DFT results

Mg5ZnO6 (P31m), neutral Mg vacancy (site 2 of 2), 36-atom cell by mBJ → calculated largest gap near E_F 3.614 eV, calculated energy gap between occupied and unoccupied states 0.082 eV
BaZnAsF (P4/nmm), Al substituting for Zn, 25% Al by SCAN → calculated largest gap near E_F 0.285 eV, calculated energy gap between occupied and unoccupied states 0.000 eV
ordered ZnGa0.5Al1.5O4 (R-3m), neutral missing Zn atom (V(Zn)), 28-atom cell by r2SCAN+rVV10 → calculated largest gap near E_F 3.854 eV, calculated energy gap between occupied and unoccupied states 0.000 eV
LuGaO3 (P6_3cm) by HSE06 → calculated largest gap near E_F 4.623 eV, calculated energy gap between occupied and unoccupied states 4.623 eV